Calculated properties

Q: What does DFT-LDA give for Mn2SeSO8 in Amm2 (remark: doubtful: it includes the strain energy of another functional's geometry)?
A: The enthalpy of mixing ΔH$_{mix}$ from the Cmcm end members MnSO$_{4}$ and MnSeO$_{4}$ is 6.418 meV per atom.